At the ωB97X-D3(BJ) level, gaseous WO(NH2)⁺ (triplet, cation of: amidooxotungsten) (remark: a ground state's spin is unsure) shows a r(W-O) of 1.654 Å, a r(W-N) of 1.889 Å and a ∠N–W–O of 110 deg.
According to ωB97X-D3(BJ), the gas-phase reaction WF6 + Si(OH)(CH3)(OSiH3)2 → W(OSi(CH3)(OSiH3)2)F5 + HF (second reactant: a molecular model of a silanol beside a methyl; surface modeled: a low-k organosilicate) has a new W–O bond length in the first product of 1.82 Å, a Mayer bond order of the first product's new tungsten–oxygen bond of 1.29, a q_W (Hirshfeld, product 1) of 0.96 e, a H-F bond length in the second product (bond formed by the reaction) of 0.93 Å and a BO_Mayer(H–F) of the new bond in product 2 of 0.97.
At the PBE0-D3(BJ) level, gaseous WOF4(AsH3) shows a W-L bond length (L bound through O) of 1.670 Å, a W-L bond length (L bound through F) of 1.853 Å, a W-L bond length (L bound through As) of 3.076 Å, an IAO atomic charge at the W centre of 2.22 e and a Bader partial charge on the W centre of 3.26 e.
According to PBE0-D3(BJ), gaseous WOF4(NH2Me) has a W-L bond length (L bound through O) of 1.678 Å, a W-L bond length (L bound through F) of 1.863 Å, a W-L bond length (L bound through N) of 2.404 Å, an IAO atomic charge at the W centre of 2.24 e and a Bader partial charge on the W centre of 3.30 e.
According to ωB97X-D3(BJ), the transition state of the gas-phase oxygen transfer WO2Cl2 + CO → WOCl2 + CO2 (singlet path) has a d(W–O) of the breaking bond of 1.83 Å, a MBO of the breaking W–O bond of 1.35, a length of the forming C–O bond of 1.65 Å and a Mayer bond index for the forming C-O bond of 0.47.
According to ωB97X-D3(BJ), the gas-phase protolysis WF6 + CH3OH → W(CH3O)F5 + HF has a new W–O bond length in the first product of 1.81 Å, a Mayer bond order of the first product's new tungsten–oxygen bond of 1.31, a q_W (Hirshfeld, product 1) of 0.94 e, a H-F bond length in the second product (bond formed by the reaction) of 0.93 Å and a BO_Mayer(H–F) of the new bond in product 2 of 0.97.
According to B3LYP-D4/C-PCM, the second transition state in the aqueous cleavage of the W-O bond of WO2(OH)-OWO2OH (a cluster model of WO3) by HO2⁻ (keeping its O-O bond) (3 further explicit waters, etchant at 1 mol/L, a path on which the metal first binds the new group; at this point: H transfer) has a tungsten–oxygen separation along the bond to the leaving group of 1.967 Å and an imag. freq. (abs. value) of 539 cm⁻¹.
According to ωB97X-D3(BJ), the protolytic cleavage of a ligand from WCl5 by CH3CH(CH3)OH yielding W(CH3CH(CH3)O)Cl4 and HCl in the gas phase has a new W–O bond length in the first product of 1.78 Å, a Mayer bond order of the first product's new tungsten–oxygen bond of 1.34, a q_W (Hirshfeld, product 1) of 0.57 e, a H-Cl bond length in the second product (bond formed by the reaction) of 1.28 Å and a BO_Mayer(H–Cl) of the new bond in product 2 of 0.99.
At the ωB97X-D3(BJ) level, gaseous WO2Me⁻ (singlet, anion of: methyldioxotungsten) shows a tungsten–oxygen distance (centre to ligand) of 1.736 Å, a r(W-C) of 2.147 Å, a smallest carbon–tungsten–oxygen angle of 119 deg, a largest angle subtended at W by C and O of 120 deg and an angle O-W-O of 118 deg.
At the B3LYP-D4/C-PCM level, the transition state in the aqueous cleavage of the W-O bond of WO2(OH)-OWO2OH (a cluster model of WO3) by OH⁻ (1 further explicit water, etchant at 1 mol/L, hydrolysis; at this point: W-O breaks) shows a tungsten–oxygen separation along the bond to the leaving group of 2.938 Å and an imag. freq. (abs. value) of 81 cm⁻¹.
At the ωB97X-D3(BJ) level, the transition state of the gas-phase reaction WF6 + HOSiH2OSiH2OH → W(OSiH2OSiH2OH)F5 + HF (singlet path; path: proton relay through the neighboring OH; second reactant: a molecular model of a pair of neighbouring silanols; surface modeled: silica) shows a length of the forming W–O bond of 2.02 Å, a Mayer bond index for the forming W-O bond of 0.71, a length of the forming H–F bond of 1.42 Å, a Mayer bond index for the forming H-F bond of 0.20, a length of the forming H–O bond of 1.06 Å and a Mayer bond index for the forming H-O bond of 0.73.
According to ωB97X-D3(BJ), the gas-phase reaction WCl5 + C6H5OH → W(OC6H5)Cl4 + HCl (second reactant: a molecular model of a phenolic hydroxyl; surface modeled: an oxidised carbon mask, or a resist) has a new W–O bond length in the first product of 1.80 Å, a Mayer bond order of the first product's new tungsten–oxygen bond of 1.25, a q_W (Hirshfeld, product 1) of 0.58 e, a H-Cl bond length in the second product (bond formed by the reaction) of 1.28 Å and a BO_Mayer(H–Cl) of the new bond in product 2 of 0.99.
According to B3LYP-D4/C-PCM, the first transition state in the aqueous cleavage of the W-O bond of WO2(OH)-OWO2OH (a cluster model of WO3) by acetic acid (3 further explicit waters, etchant at 1 mol/L, a path on which the metal first binds the new group; at this point: W-O forms) has a tungsten–oxygen separation along the bond to the leaving group of 1.993 Å, an imag. freq. (abs. value) of 95 cm⁻¹, a length of the forming W–O bond of 3.242 Å and an attack angle relative to the bond to the leaving group of 74 deg.
According to ωB97X-D3(BJ), gaseous WO2Et2⁻ (doublet, anion of: diethyldioxotungsten) has a tungsten–oxygen distance (centre to ligand) of 1.749 Å, a tungsten–carbon distance (centre to ligand) of 2.175 Å, an angle C-W-C of 88 deg, a smallest carbon–tungsten–oxygen angle of 110 deg, a largest angle subtended at W by C and O of 111 deg and an angle O-W-O of 122 deg.
According to B3LYP-D4/C-PCM, the first transition state in the aqueous cleavage of the W-O bond of WO2(OH)-OWO2OH (a cluster model of WO3) by NH2OH (by its O) (3 further explicit waters, etchant at 1 mol/L, a path on which the metal first binds the new group; at this point: W-O forms and H transfer) has a tungsten–oxygen separation along the bond to the leaving group of 1.871 Å, an imag. freq. (abs. value) of 72 cm⁻¹, a length of the forming W–O bond of 3.238 Å and an attack angle relative to the bond to the leaving group of 68 deg.
According to B3LYP-D4/C-PCM, the transition state in the aqueous cleavage of the W-O bond of WO2(OH)-OWO2OH (a cluster model of WO3) by acid hydrolysis with H3O⁺ (3 further explicit waters, etchant at 1 mol/L, hydrolysis; at this point: W-O breaks) has a tungsten–oxygen separation along the bond to the leaving group of 3.118 Å and an imag. freq. (abs. value) of 34 cm⁻¹.
At the ωB97X-D3(BJ) level, gaseous WOCl4(C2H4) (name: tetrachloro(ethylene)oxotungsten) shows a r(W-O) of 1.659 Å, a tungsten–chlorine distance (centre to ligand) of 2.289 Å, a tungsten–carbon distance (centre to ligand) of 3.066 Å, a smallest C2H4-W-Cl angle of 78 degrees, a largest C2H4-W-Cl angle of 82 degrees and a C2H4-W-O angle of 180 degrees.
According to B3LYP-D4/C-PCM, the first intermediate in the aqueous cleavage of the W-O bond of WO2(OH)-OWO2OH (a cluster model of WO3) by HF with H3O⁺ (3 further explicit waters, etchant at 1 mol/L, its parts already together, a path on which the metal first binds the new group; at this point: with the bond whole and a new group other than water on the metal) has a tungsten–oxygen separation along the bond to the leaving group of 1.829 Å, a W-F bond length (entering group) of 1.922 Å and a ∠(new ligand–central atom–leaving group) of 152 deg.
According to ωB97X-D3(BJ), WCl5 + CH3OH → W(CH3O)Cl4 + HCl (gas-phase protonolysis) has a new W–O bond length in the first product of 1.79 Å, a Mayer bond order of the first product's new tungsten–oxygen bond of 1.30, a q_W (Hirshfeld, product 1) of 0.58 e, a H-Cl bond length in the second product (bond formed by the reaction) of 1.28 Å and a BO_Mayer(H–Cl) of the new bond in product 2 of 0.99.
According to ωB97X-D3(BJ), gaseous W(OMe)2⁺ (quartet, cation of: dimethoxotungsten) has a tungsten–oxygen distance (centre to ligand) of 1.801 Å and an angle O-W-O of 179 deg.
At the ωB97X-D3(BJ) level, gaseous WOBr2⁺ (doublet, cation of: dibromooxotungsten) shows a r(W-O) of 1.652 Å, a tungsten–bromine distance (centre to ligand) of 2.318 Å, an angle Br-W-Br of 123 deg and a ∠Br–W–O of 112 deg.
At the ωB97X-D3(BJ) level, the transition state of the gas-phase oxygen transfer WOCl4 + CO → WCl4 + CO2 (singlet path) shows a d(W–O) of the breaking bond of 1.82 Å, a MBO of the breaking W–O bond of 1.46, a length of the forming C–O bond of 1.62 Å and a Mayer bond index for the forming C-O bond of 0.48.
At the PBE0-D3(BJ) level, gaseous WOCl4 shows a W-L bond length (L bound through O) of 1.662 Å, a W-L bond length (L bound through Cl) of 2.281 Å, an IAO atomic charge at the W centre of 1.54 e and a Bader partial charge on the W centre of 2.67 e.
At the ωB97X-D3(BJ) level, WCl6 + HCOOH → W(HCOO)Cl5 + HCl (gas-phase protonolysis) shows a new W–O bond length in the first product of 1.86 Å, a Mayer bond order of the first product's new tungsten–oxygen bond of 1.15, a q_W (Hirshfeld, product 1) of 0.63 e, a H-Cl bond length in the second product (bond formed by the reaction) of 1.28 Å and a BO_Mayer(H–Cl) of the new bond in product 2 of 0.99.